Calculations on the reaction O-H* + HfCl4 → O-HfCl3* + HCl at a full inhibitor layer of aniline (bound by aniline + OH* → C6H6N* + H2O; 4.6 per nm²), less one molecule per cell, on hydroxylated monoclinic HfO2(-111) surface with 2.3 terminal and 2.3 bridging OH groups per nm² (at a gas pressure of 10 Pa, in a 1.31 nm² simulation cell) with transition-state theory on r2SCAN+rVV10 (remark: not checked against measurements; with estimated vibrations) yield a log10 A (s⁻¹), reaction from the adsorbed state, 250 °C of 13.1 and a log10[k(250 °C)/s⁻¹] for the adsorbed precursor state reacting of 4.4.
Calculations on bis(ethylcyclopentadienyl)ruthenium adsorbed on a full inhibitor layer of octylphosphonic acid (bound by OctPO3H2 → PC8H18O3* + ½ H2; 5.0 per nm²) on TiN (100), bare (lateral cell area: 1.78 nm²) with r2SCAN+rVV10 (remark: not checked against measurements; its electronic state is in doubt) yield a ΔE_ads for the molecularly adsorbed state (negative = stable) of -0.62 eV.
With optB88-vdW//r2SCAN+rVV10, we obtain for the reaction [C4H9S]* + SiH2I2 → I* + [C4H9S]SiH2I* at a full inhibitor layer of butanethiol (bound by BuSH → C4H9S* + ½ H2; 6.1 per nm²), less one molecule per cell, on bare W(110) (1.48 nm² cell) (remark: not checked against measurements; a product has no bond to the surface, and might desorb; other bonds change too; the reference layer relaxed to a lower form) a final-state energy with products adsorbed, relative to reactants at infinite separation of -2.37 eV and a ΔE, separated reactants → separated products of 0.66 eV.
With HSE06-D3(BJ)//r2SCAN+rVV10, we obtain for the reaction Mo(CO)3(cht·H)* + H2 → MoH(CO)3* + cht·H2 on methylated amorphous SiO2 (a model of SiOCH), with 2.8 Si-CH3 and 1.4 OH per nm², carrying the product of O-H* + Mo(cht)(CO)3 → O-Mo(CO)3(cht·H)* (lateral cell area: 1.45 nm²) (remark: not checked against measurements; one patch of a glass that a learned potential made; the precursor's own reaction is doubtful; the slab may have a lower form) a final-state energy with products adsorbed, relative to reactants at infinite separation of -0.50 eV, a ΔE, separated reactants → separated products of 0.56 eV, a reaction energy between isolated reactants and isolated products, surface annealed of 0.33 eV and a product desorption energy of 1.06 eV.
With transition-state theory on rev-vdW-DF2//r2SCAN+rVV10, we obtain for the reaction TiCl4 → TiCl4* (between the inhibitors) at a full inhibitor layer of bis(dimethylamino)dimethylsilane (bound by SiMe2(NMe2)2 → SiC6H17N2* + ½ H2; 1.9 per nm²) on bare Ru(0001) (1.57 nm² cell, gas at 10 Pa) (remark: not checked against measurements; from a constrained structure, not a true saddle; other bonds change too; the adsorbed precursor is ionized, so this holds only at about one per cell; the inhibitors move aside, over an unknown barrier; the top may be a constrained point on the way into the layer; with estimated vibrations) a log10(r_net / s⁻¹) per site at 250 °C, competing reactions neglected of 3.1.